Computed values

* wurtzite GaN (P63mc), P on N's site next to interstitial H, charge 0, spin 1/2, about Cs symmetry: DD-PBE0 on HSE06 geometries (remark: this charge is never the stable one) net unpaired spin on all gallium atoms combined 0.26 electrons, net unpaired spin on all hydrogen atoms combined 0.35 electrons, net unpaired spin on all nitrogen atoms combined 0.23 electrons, net unpaired spin on all phosphorus atoms combined 0.16 electrons
* indium gallium zinc oxide (P2/m, monoclinic), H_i–V_Ga center, Ga and Zn arranged in rows, defect charge -1, total spin 1/2, approximate point group C1: PBEsol on HSE06 geometries (remark: this charge is never the stable one) net unpaired spin on all gallium atoms combined -0.01 electrons, net unpaired spin on all hydrogen atoms combined 0.00 electrons, net unpaired spin on all indium atoms combined 0.00 electrons, net unpaired spin on all oxygen atoms combined 0.91 electrons, net unpaired spin on all zinc atoms combined 0.10 electrons